Calculated properties

| compound | symmetry | functional | result |
|---|---|---|---|
| lanthanum germanide La5Ge3 | P63/mcm | SCAN | spin moment per La atom 0.32 μB |
| dhcp La | P63/mmc | r2SCAN+D4 | spin moment per La atom 0.00 μB |
| C15 LaRu2 | Fd-3m | LAK | spin moment per La atom 0.26 μB; spin moment per Ru atom 1.39 μB |
| lanthanum silicide La5Si3 | I4/mcm | r²SCAN | spin moment per La atom 0.36 μB |